DFT results

Within MN15-L, FeRhNi [I4mm] is found to have a mean density of states in a window of roughly ±0.2 eV centred on E$_{F}$ of 0.908 states/eV per atom, an average band velocity magnitude at E$_{F}$ of 3.789 10⁵ m/s, a degree of spin polarisation around E$_{F}$ of -57.37 % and a largest local spin magnetic moment μ$_{spin}$ of 3.199 μ_B.
Zn5S3SeTe [R3m] was studied in Stillinger-Weber (force field) (remark: without LO-TO splitting), where its highest-frequency Γ mode without LO–TO splitting equals 450 cm-1.
In5PAs4 [Imm2] was studied in HISS+SOC, where its theoretical energy band gap equals 0.88 eV.
MgAs$_{2}$ [I4$_{1}$22] (+5.4% shear strain between [110] and [001]) was studied in GGA-PBEsol, where its E$_{strained}$ − E$_{unstrained}$ equals 4.821 meV/atom and its σ$_{shear}$ equals 1.201 GPa.
CsK2Au3Br6 [C2/m] was studied in HSE, where its theoretical energy band gap equals 4.44 eV.
Zr2Sn [P63/mmc] was studied in GGA-PBEsol, where its G$_{VRH}$ equals 58.43 GPa, its VRH Young's modulus equals 150.2 GPa, its elastic constant C$_{11}$ equals 206.4 GPa, its elastic constant C$_{12}$ equals 96.58 GPa, its elastic constant C$_{13}$ equals 51.35 GPa and its elastic constant C$_{33}$ equals 239.0 GPa.
CIN [R3m] (at 4 GPa) was studied in rVV10, where its volume equals 20.3 Å³/atom.
MnCuPtAu [Pmmm] was studied in AM05 (remark: doubtful: it includes the strain energy of another functional's geometry), where its E$_{f}$ equals -0.14 eV/atom.
Within PET-OMAD-S (machine-learned potential), K$_{3}$InCl$_{6}$ [R-3] is found to have a bulk modulus B of 16 GPa.
ordered AuSn$_{0.5}$Ge$_{0.5}$Br$_{3}$ [R-3] was studied in HSE, where its theoretical E$_{g}$ (direct) equals 1.869 eV.
Ca$_{3}$GeO$_{5}$ [P-43m] was studied in rigid-ion Morse (force field) (remark: without LO-TO splitting), where its highest-frequency Γ mode without LO–TO splitting equals 942 cm-1.
Within r²SCAN, Rh2CuAl5 [Pm] is found to have a volume of 14.0 Å³/atom.